First-principles data

Within r²SCAN+rVV10, AlSb2Te2BrCl4 in C2/c is found to have a modulus of rigidity (G) of 12.4 GPa, an elastic modulus of 31.5 GPa, a Poisson's ratio of 0.27, a mass density of 4.29 g cm⁻³, a bulk modulus −V(∂P/∂V) of 22.6 GPa and a universal anisotropic index of 1.3.
AlMn8CrTa2 in Cm was studied in r²SCAN, where its V/N equals 14 Å³/atom.
NpCaCl6 in C2/m was studied in r²SCAN+rVV10, where its in-plane electron mass equals 7.2 m_0, its DOS effective mass m_d* of the conduction band equals 14 m_0, its N_C (300 K) equals 1.3e+21 cm^-3, its separation between the lowest conduction band and the next one of the same spin equals 0.00 eV, its density-of-states mass m_d* for holes equals 24 m_0 and its effective DOS N_v (T = 300 K) equals 2.9e+21 cm^-3.
ZnBaAs2O7 in P2_1/c was studied in r²SCAN, where its splitting of the top two valence bands equals 0.00 eV.
ReLiNaCl6 in P-31c was studied in r²SCAN, where its paramagnetic Curie–Weiss temperature equals -34 K.
Within r²SCAN, In2Ta3TiC2 in P3m1 is found to have an occupation n_3d per Ti atom of 2.8, a barycentre of the filled part of the Ti 3d band referenced to the Fermi energy of -2.64 eV, an occupation n_5d per Ta atom of 3.9, a barycentre of the filled part of the Ta 5d band referenced to the Fermi energy of -3.47 eV, an occupation n_5s per In atom of 1.1 and a barycentre of the filled part of the In 5s band referenced to the Fermi energy of -6.24 eV.
Within r²SCAN, Rh8YLa3 in R3m is found to have an imaginary part of the interband dielectric function at 3 eV of 18 and an imaginary part of the interband dielectric function at 5 eV of 9.4.
V2CoRaNa2O8 in P-3 was studied in r²SCAN+U, where its size of the V NMR quadrupolar coupling C_Q equals 1.96 MHz and its highest ν_NQR(V) equals 0.420 MHz.
Within r²SCAN, FeMn in C2/m is found to have a volume dependence of the magnetic moment, ∂ln m/∂ln V of 0.66 and a bulk modulus −V(∂P/∂V) of 106 GPa.
Within r²SCAN+rVV10, C15H12O2S in P-1 is found to have a C45 of -1.0 GPa, a C46 of -0.5 GPa and a C56 of 0.9 GPa.
ThLiCsO3 in Cmcm was studied in r²SCAN, where its size of the Li NMR quadrupolar coupling C_Q equals 0.176 MHz, its highest ν_NQR(Li) equals 0.094 MHz, its V_zz(Th) equals 63.2 ×10²¹ V/m², its asymmetry parameter of the electric field gradient at Th equals 0.44, its size of the Th NMR quadrupolar coupling C_Q equals 4755 MHz and its highest ν_NQR(Th) equals 1377 MHz.
Within r²SCAN, Mn6MgGe6 in Immm is found to have a closest Mn–Ge contact distance of 2.52 Å, a nearest-neighbour Ge–Ge distance of 2.61 Å and a closest Mg–Ge contact distance of 2.74 Å.